Simulation summary

crystal; space group; system; functional; remark; energy of substitution [eV]
Rb2CaZnF6; Fm-3m, cubic; S_F center, 1 of 24 replaced; SevenNet-0 (machine-learned potential); -; 5.10
Ti4W4C5; R3m, rhombohedral; B_C center (site 2 of 3), 1 of 10 replaced; r2SCAN+D3(BJ); -; 0.43
beta-GaS; P63/mmc; Ge substituting for S, 1 in 16; rVV10; -; 3.07
Ba3Pd4Zn4; I-42m, tetragonal; In_Zn center, 1 of 12 replaced; SevenNet-l3i5 (machine-learned potential); -; -0.07
Pt4PdNi3Ge8; Cm, monoclinic; Co_Ni center (site 3 of 3), 1 of 6 replaced; r²SCAN; -; 0.18
AgCu2PS4; I-42m, tetragonal; Mn_Cu center, 1 of 8 replaced; HSE; doubtful: it includes the strain energy of another functional's geometry; 0.36
ZrFeZn4; F-43m; Ru substituting for Fe, 1 in 4; optPBE-vdW; -; -1.28
V5Al; C2/m, monoclinic; Ti_V center (site 2 of 3), 1 of 20 replaced; HSE; -; 0.17
wolframite-type MgMoO4; -; Ru_Mg center, 1 of 4 replaced; BLYP; doubtful: it includes the strain energy of another functional's geometry; 5.46
ordered HgS0.25Te0.75; R3m, rhombohedral; Cd_Hg center (site 4 of 4), 1 of 16 replaced; MACE-MPA-0 (machine-learned potential); -; -0.67
Ta3W3Mo2; Amm2; Bi substituting for Ta (next to 2 Mo, 2 Ta and 4 W), 1 in 12; HSE; -; 2.99
Ta3TeI7; P6_3mc, hexagonal; Se_I center (site 2 of 3), 1 of 28 replaced; MACE-MPA-0+D3(BJ) (machine-learned potential); -; -0.05
Ta4GaP; P4/mcc, tetragonal; Zn_Ga center, 1 of 4 replaced; r²SCAN; -; 0.57
PtTe; R-3m, rhombohedral; Ir_Pt center, 1 of 14 replaced; r2SCAN+rVV10; doubtful; 0.86
La2Pd4Ge3Si; P-4m2, tetragonal; In_Pd center (site 1 of 3), 1 of 16 replaced; optB88-vdW; doubtful: it includes the strain energy of another functional's geometry; 0.77
AuCu3Zn4; P4/mmm, tetragonal; In_Zn center, 1 of 16 replaced; GGA-PBEsol; -; 0.56
La5Ni2Al; Fmmm; Cu substituting for Ni, 1 in 8; r²SCAN; -; 0.19
ordered VCl1.5Br1.5; P-62m, hexagonal; Mg_V center, 1 of 6 replaced; r2SCAN+D3(BJ); -; -0.37
Li2Ba2ZrS5; C2/m, monoclinic; Zn_Li center, 1 of 6 replaced; r²SCAN; -; 1.26
RuPt2NiAl4; I4/mmm, tetragonal; Ag_Ni center, 1 of 4 replaced; r²SCAN; -; 1.23
Rb2CdPb; Cmcm, orthorhombic; Sb_Pb center, 1 of 8 replaced; HSE; doubtful; -0.73
SrMg4Ge3; P4/mmm, tetragonal; K_Sr center, 1 of 4 replaced; HSE; doubtful: it includes the strain energy of another functional's geometry; 1.31
Rh2PtIn; P4/mmm, tetragonal; Cd_In center, 1 of 8 replaced; AM05; doubtful: it includes the strain energy of another functional's geometry; 0.91
Mg14CuBi; P-6m2, hexagonal; Li_Mg center (next to 12 Mg), 1 of 28 replaced; HSE; -; -0.20